Simulation summary

According to PBE+D3(BJ), the (11-20) surface of BeZn3S3Se (P3m1) (5.6 Å film) (remark: doubtful: it includes the strain energy of another functional's geometry) has a surface energy γ of 0.57 J m-2.

According to PET-MAD-S 1.6 (machine-learned potential), a (110)-oriented surface of Li2AuGa (F-43m) (8.7 Å film) has a surface energy γ of 0.86 J m-2.

According to GGA-PBE, a (11-20)-oriented surface of NiFe (R-3m) (7.4 Å film) (remark: doubtful: it includes the strain energy of another functional's geometry) has a surface energy γ of 2.60 J m-2.

According to rigid-ion Morse (force field), a (100)-oriented surface of SnGeO4 (I-4m2) (5.9 Å film) has a surface energy γ of 1.64 J m-2.

As measured, ZrO2 (monoclinic, P21/c) has a mean surface energy of 1.9 J/m² (surface enthalpy, derived from experimental data). At the PW91 level, the (001) surface of anatase-type ZrO2 (I41/amd) (8.1 Å film) (remark: doubtful: it includes the strain energy of another functional's geometry) shows a surface energy γ of 1.09 J m-2.

According to GGA-PBE, a (110)-oriented surface of thortveitite (Sc2Si2O7) (5.1 Å film) (remark: doubtful: it includes the strain energy of another functional's geometry) has a surface energy γ of 0.90 J m-2.

According to PET-MAD-S 1.6 (machine-learned potential), a (010)-oriented surface of InSb (Pmmn) (12.2 Å film) (remark: doubtful) has a surface energy γ of 0.33 J m-2.

According to GGA-PBE, the (010) surface of Mo3Al (Immm) (8.8 Å film) (remark: doubtful: it includes the strain energy of another functional's geometry) has a surface energy γ of 2.37 J m-2.

According to r²SCAN, a (100)-oriented surface of LaRhGe3 (I4mm) (8.8 Å film) has a surface energy γ of 1.04 J m-2.

At the GGA-PBE level, a (110)-oriented surface of In3AsP2 (P4mm) (11.3 Å film) shows a surface energy γ of 0.29 J m-2.

At the GGA-PBEsol level, a (100)-oriented surface of orthorhombic NiGe (8.0 Å film) shows a surface energy γ of 2.03 J m-2.

According to MACE-MPA-0 (machine-learned potential), a (010)-oriented surface of ScIn2Cu3O6 (C2/m) (9.8 Å film) has a surface energy γ of 0.86 J m-2.

According to revPBE, a (110)-oriented surface of MnCoPd2 (Pmmm) (4.4 Å film) (remark: doubtful: it includes the strain energy of another functional's geometry) has a surface energy γ of 1.26 J m-2.

At the PET-OMat-S (machine-learned potential) level, a (100)-oriented surface of Lu2Pd2In (P4/mbm) (3.8 Å film) shows a surface energy γ of 1.19 J m-2.

At the MACE-MPA-0 (machine-learned potential) level, the (11-20) surface of Ru2Ni (P-3m1) (5.3 Å film) shows a surface energy γ of 2.51 J m-2.

At the rev-vdW-DF2 level, a (100)-oriented surface of AgPt3Au2 (C2) (7.0 Å film) (remark: doubtful: it includes the strain energy of another functional's geometry) shows a surface energy γ of 1.44 J m-2.

At the GGA-PBE level, a (010)-oriented surface of Ge2N2O (Cmc2_1) (11.7 Å film) shows a surface energy γ of 1.44 J m-2.

At the PW91 level, a (10-10)-oriented surface of TiNiGa (P-62m) (17.4 Å film) (remark: doubtful: it includes the strain energy of another functional's geometry) shows a surface energy γ of 2.25 J m-2.

According to r²SCAN, a (101)-oriented surface of MoCo (P4/mmm) (4.3 Å film) (remark: doubtful: it includes the strain energy of another functional's geometry) has a surface energy γ of 2.75 J m-2.

According to MACE-MPA-0 (machine-learned potential), a (001)-oriented surface of CoNi (Pmmn) (12.8 Å film) has a surface energy γ of 3.20 J m-2.

At the MS2 level, a (001)-oriented surface of Ta2NbC3 (Immm) (9.5 Å film) (remark: doubtful: it includes the strain energy of another functional's geometry) shows a surface energy γ of 3.60 J m-2.

At the GGA-PBEsol level, a (100)-oriented surface of Hf2Zr3N5 (C2/m) (9.3 Å film) shows a surface energy γ of 2.87 J m-2.

Measurements on TiO2 (rutile, P42/mnm) find a mean surface energy of 2.2 J/m² (calorimetry). At the GGA-PBEsol level, a (001)-oriented surface of baddeleyite-type TiO2 (P2_1/c) (7.4 Å film) (remark: doubtful: the reference from which the result counts may be unsound) shows a surface energy γ of 0.87 J m-2.

At the PET-OMAD-S (machine-learned potential) level, the (110) surface of W3Mo2 (C2/m) (4.2 Å film) shows a surface energy γ of 3.35 J m-2.